* Sc5PtNi4 (space group P4/mmm), neutral Sc vacancy (site 3 of 3), 40-atom cell, from the pure elements: PBEsol formation energy 2.93 eV
* TiPt5 (100) surface (space group Cmmm), 5.8 Å thick layer: AM05 work function 4.98 eV
* AgCu2I4 (space group I-4), neutral Ag-on-Cu antisite (site 2 of 2), 35-atom cell: HSE06 density of states within about 0.4 eV of the Fermi level 0.606 states/eV per atom
* ScFeSi (space group I4/mmm): r2SCAN volume 15.5 Å³ per atom
* LaYCd6 (space group P4/mmm): SevenNet-0 (machine-learned potential) shear modulus (Hill average) 10.01 GPa, Young's modulus (Hill average) 28.21 GPa, elastic constant C11 70.19 GPa, elastic constant C12 37.32 GPa, elastic constant C13 48.77 GPa, elastic constant C33 57.78 GPa
* Co8P8Te5Se3 (space group P1): r2SCAN transverse speed of sound in a polycrystal 3.841 km/s, elastic Debye temperature 498.8 K
* Hf2NbSnS8 (space group P2/m), 2D sheet, 2L: rVV10 work function 5.73 eV
* Mg2LaCo9 (space group R-3m), Fe substituting for Co (6-fold site), 3.7% Fe: PBEsol lattice constant a 4.857 Å, lattice constant c 23.43 Å, mean distance from the doped site to its 6 nearest neighbours 2.378 Å, change in volume per atom 0.209 %
* Rh3Ge2 (space group P-3m1), neutral H interstitial (H_{i}), Ge-rich limit, 30-atom supercell: MACE-MPA-0 (machine-learned potential) formation energy 0.28 eV
* In6P3AsSb2 (space group Pm), neutral As antisite on the In site (As_{In}) (site 4 of 6), 24-atom supercell, elemental reference states: r2SCAN formation energy 1.87 eV
* Mg2YAu (space group Cmcm): r²SCAN+SOC (remark: doubtful: it includes the strain energy of another functional's geometry) formation energy -0.58 eV per atom
* Y3IrPd2Al3 (space group P31m), Au-on-Pd substitution (Au_{Pd}), substituted fraction x = 1/6: LDA (remark: doubtful: the average over energy may be far from the value at the Fermi level itself, and can even change the other way) density of states within about 0.4 eV of the Fermi level 0.708 states/eV per atom
* Al7P3As4 (space group R3m), neutral Al-on-As antisite (site 2 of 4), 56-atom cell: LDA calculated gap between filled and empty levels 0.000 eV
* YPt5Pd2 (space group Pbam), Zn substituting for Pd, 1 in 8: HSE06 density of states within about 0.4 eV of the Fermi level 0.574 states/eV per atom
* Mg5Sc4 (100) surface (space group I4/mmm), 9.4 Å thick layer: PBEsol surface energy 1.09 J/m²
* YNbSe4 (space group I4_1/a): TM formation energy -1.03 eV per atom
* rutile SnO2 (space group P42/mnm), Ca substituting for Sn, 1 in 8: r2SCAN calculated widest gap near the Fermi level 2.046 eV, calculated gap between filled and empty levels 0.000 eV [lab value: undoped SnO2 (P42/mnm): band gap 3.62 eV (300 K)]
* TiRh2Al3 (space group P4/mmm): PET-OMAD-S (machine-learned potential) volume 14.1 Å³ per atom
* CsRbH2Br4 (space group I422): HSE06 volume 34.1 Å³ per atom
* YbNi2AsP (space group Fmm2): r2SCAN shear modulus (Hill average) 63.53 GPa, Young's modulus (Hill average) 162.3 GPa, energy of mixing from YbNi2P2 and YbNi2As2 in the I4/mmm structure 8.286 meV/atom, Poisson's ratio (Hill average) 0.278, longitudinal speed of sound in a polycrystal 4.814 km/s, transverse speed of sound in a polycrystal 2.671 km/s
* PtCu3Zn4 (space group Pmma), Ga-on-Zn substitution (Ga_{Zn}) (site 2 of 2), substituted fraction x = 1/16: AM05 density of states within about 0.4 eV of the Fermi level 0.290 states/eV per atom
* Cr2Ta2C3 (space group P-1): v2-sregTM density of states within about 0.4 eV of the Fermi level 0.498 states/eV per atom
* AgSbS2 (space group Pnma), P-on-Sb substitution (P_{Sb}), substituted fraction x = 1/8: PET-OMAD-S (machine-learned potential) substitution energy 0.37 eV
* Zr2NbVO8F2 (space group Cm): HSE06 volume 14.1 Å³ per atom